DFT results

rhombohedral Bi2Se3 in R-3m, #166, As_{Bi}, μ_i = μ_i(pure element) for every species | DFT-HSE06 (remark: not checked against measurements) | ΔH_f (E_F = E_VBM + E_g/2) 0.78 eV | energetically most favorable charge state, Fermi level halfway between VBM and CBM 0.00 e | E_f(q = 0, E_F = E_VBM) 0.78 eV
α-BeO, Sc_{Be}, μ_i = μ_i(pure element) for every species | r2SCAN with HSE06 band edges (remark: not converged with the cell's size; not checked against measurements) | ΔH_f (E_F = E_VBM + E_g/2) 2.02 eV | energetically most favorable charge state, Fermi level halfway between VBM and CBM 1 e